DFT results

Ag3Hg2In3Se8 [P-4] by the study of doping limits (r²SCAN+rVV10, against HSE06's band edges) -> depth of the n-type pinning level below the bottom of the conduction band -0.343 eV, p-type Fermi-level pinning energy above the valence-band maximum 0.41 eV
anduoite (As₂Ru) by the study of doping limits (r²SCAN, against HSE06's band edges) -> depth of the n-type pinning level below the bottom of the conduction band -1.03 eV, p-type Fermi-level pinning energy above the valence-band maximum -0.41 eV
orthorhombic ISY [Pmmn] by the study of doping limits (r²SCAN+rVV10, against HSE06's band edges) -> depth of the n-type pinning level below the bottom of the conduction band -0.33 eV, p-type Fermi-level pinning energy above the valence-band maximum 0.25 eV
zinc-blende CdTe [F-43m] by the study of doping limits (r²SCAN+rVV10, against HSE06's band edges) -> depth of the n-type pinning level below the bottom of the conduction band -0.281 eV, p-type Fermi-level pinning energy above the valence-band maximum -0.25 eV
monoclinic Ba₂GeSe₄ [P2₁/m] by the study of doping limits (r²SCAN+rVV10, against HSE06's band edges) -> depth of the n-type pinning level below the bottom of the conduction band 0.38 eV
monoclinic Ca₅N₆Si₂ [C2/c] by the study of doping limits (r²SCAN, against HSE06's band edges) -> depth of the n-type pinning level below the bottom of the conduction band 0.07 eV, p-type Fermi-level pinning energy above the valence-band maximum 0.26 eV
chalcopyrite As₂CdSn by the study of doping limits (r²SCAN+rVV10, against HSE06's band edges) -> depth of the n-type pinning level below the bottom of the conduction band -0.80 eV, p-type Fermi-level pinning energy above the valence-band maximum -0.11 eV
Zn2Te3O8 [C2/c] by the study of doping limits (r²SCAN, against HSE06's band edges) -> depth of the n-type pinning level below the bottom of the conduction band 1.31 eV, p-type Fermi-level pinning energy above the valence-band maximum 1.24 eV
monoclinic O₁₂SnV₄ [C2] by the study of doping limits (r²SCAN, against HSE06's band edges) -> depth of the n-type pinning level below the bottom of the conduction band 0.071 eV
ScAlCO [P63mc] by the study of doping limits (r²SCAN, against HSE06's band edges) -> depth of the n-type pinning level below the bottom of the conduction band -0.59 eV, p-type Fermi-level pinning energy above the valence-band maximum 0.36 eV, lower of the n-type and p-type doping limits -0.59 eV
wurtz-kesterite Cu₂S₄SiZn by the study of doping limits (r²SCAN, against HSE06's band edges) -> depth of the n-type pinning level below the bottom of the conduction band 1.67 eV, p-type Fermi-level pinning energy above the valence-band maximum 0.31 eV
monoclinic O₅Sc₂Se [P2₁/c] by the study of doping limits (r²SCAN, against HSE06's band edges) -> depth of the n-type pinning level below the bottom of the conduction band 2.04 eV, p-type Fermi-level pinning energy above the valence-band maximum 1.37 eV
trigonal GeO₆TeZn [P312] by the study of doping limits (r²SCAN, against HSE06's band edges) -> depth of the n-type pinning level below the bottom of the conduction band 0.31 eV, p-type Fermi-level pinning energy above the valence-band maximum 1.99 eV
triclinic Ge₄SSe₃ [P1̄] by the study of doping limits (r²SCAN+rVV10, against HSE06's band edges) -> depth of the n-type pinning level below the bottom of the conduction band 0.57 eV, p-type Fermi-level pinning energy above the valence-band maximum -0.31 eV
stannite CuInSe₄Zn₂ by the study of doping limits (r²SCAN, against HSE06's band edges) -> depth of the n-type pinning level below the bottom of the conduction band 0.17 eV, p-type Fermi-level pinning energy above the valence-band maximum 0.29 eV
tetragonal As₂Ba₂Ca₂O [I4/mmm] by the study of doping limits (r²SCAN+rVV10, against HSE06's band edges) -> depth of the n-type pinning level below the bottom of the conduction band -1.40 eV, p-type Fermi-level pinning energy above the valence-band maximum -0.58 eV, lower of the n-type and p-type doping limits -1.40 eV
orthorhombic Nd₂S₃ [Pnma] by the study of doping limits (r²SCAN, against HSE06's band edges) -> depth of the n-type pinning level below the bottom of the conduction band -1.47 eV, p-type Fermi-level pinning energy above the valence-band maximum 0.16 eV
Ca5P8 [C2/m] by the study of doping limits (r²SCAN, against HSE06's band edges) -> depth of the n-type pinning level below the bottom of the conduction band -0.23 eV, p-type Fermi-level pinning energy above the valence-band maximum -0.08 eV
rhombohedral HoTe₂Tl [R3̄m] by the study of doping limits (r²SCAN+rVV10, against HSE06's band edges) -> depth of the n-type pinning level below the bottom of the conduction band 0.40 eV, p-type Fermi-level pinning energy above the valence-band maximum -1.14 eV
Mg3V2O8 [Cmce] by the study of doping limits (r²SCAN, against HSE06's band edges) -> depth of the n-type pinning level below the bottom of the conduction band 0.411 eV, p-type Fermi-level pinning energy above the valence-band maximum 1.48 eV
monoclinic AlGa₃N₄ [Pm] by the study of doping limits (r²SCAN, against HSE06's band edges) -> depth of the n-type pinning level below the bottom of the conduction band -0.84 eV, p-type Fermi-level pinning energy above the valence-band maximum 0.29 eV
4H-Br₂Cd by the study of doping limits (r²SCAN+rVV10, against HSE06's band edges) -> depth of the n-type pinning level below the bottom of the conduction band 0.28 eV, p-type Fermi-level pinning energy above the valence-band maximum 0.51 eV
double perovskite Ba₂MoO₆Zn by the study of doping limits (r²SCAN, against HSE06's band edges) -> depth of the n-type pinning level below the bottom of the conduction band -0.19 eV, p-type Fermi-level pinning energy above the valence-band maximum 1.65 eV, lower of the n-type and p-type doping limits -0.19 eV
Mg2Cd3Se5 [I-4m2] by the study of doping limits (r²SCAN+rVV10, against HSE06's band edges) -> depth of the n-type pinning level below the bottom of the conduction band -0.57 eV, p-type Fermi-level pinning energy above the valence-band maximum 0.10 eV, larger of the n-type and p-type doping limits 0.10 eV
monoclinic AlB₂O₆Sb [C2] by the study of doping limits (r²SCAN, against HSE06's band edges) -> depth of the n-type pinning level below the bottom of the conduction band 1.38 eV
CuPt-ordered AlAs₂Ga by the study of doping limits (r²SCAN+rVV10, against HSE06's band edges) -> depth of the n-type pinning level below the bottom of the conduction band -0.26 eV, p-type Fermi-level pinning energy above the valence-band maximum -0.53 eV
LaZn2PN4 [I-42m] by the study of doping limits (r²SCAN, against HSE06's band edges) -> depth of the n-type pinning level below the bottom of the conduction band 1.07 eV, p-type Fermi-level pinning energy above the valence-band maximum 0.27 eV
trigonal Bi₂Ge₂Se₅ [P3̄m1] by the study of doping limits (r²SCAN+rVV10, against HSE06's band edges) -> depth of the n-type pinning level below the bottom of the conduction band 0.48 eV, p-type Fermi-level pinning energy above the valence-band maximum 0.39 eV
alpha-Bi₂O₅Se by the study of doping limits (r²SCAN+rVV10, against HSE06's band edges) -> depth of the n-type pinning level below the bottom of the conduction band 1.51 eV, p-type Fermi-level pinning energy above the valence-band maximum 1.29 eV
InSbS3 [Pnma] by the study of doping limits (r²SCAN, against HSE06's band edges) -> depth of the n-type pinning level below the bottom of the conduction band 0.26 eV, p-type Fermi-level pinning energy above the valence-band maximum 0.80 eV
monoclinic AgInSe₃Zn [Cm] by the study of doping limits (r²SCAN, against HSE06's band edges) -> depth of the n-type pinning level below the bottom of the conduction band -0.15 eV, p-type Fermi-level pinning energy above the valence-band maximum 0.05 eV
trigonal Te by the study of doping limits (r²SCAN+rVV10, against HSE06's band edges) -> depth of the n-type pinning level below the bottom of the conduction band -0.13 eV, p-type Fermi-level pinning energy above the valence-band maximum -0.62 eV